Q: What does PBEsol+D3 give for an orthorhombic AgInSe₂(010) slab (d_slab = 12.8 Å) (remark: doubtful: it includes the strain energy of another functional's geometry)?
A: The specific surface energy is 0.51 J/m².

Task: estimate the LDA result for the (110) surface of Nb3Cr in Fm-3m (4.5 Å film) (remark: doubtful: it includes the strain energy of another functional's geometry).
Answer: specific surface energy 2.48 J/m²

Task: estimate the PBEsol result for a hexagonal Pt₃In(0001) slab in P6₃/mmc (d_slab = 6.9 Å).
Answer: specific surface energy 1.55 J/m²

Task: estimate the PET-OMAD-S (machine-learned potential) result for a tetragonal NbCu₂(110) slab in I4/mmm (d_slab = 9.6 Å).
Answer: specific surface energy 2.02 J/m²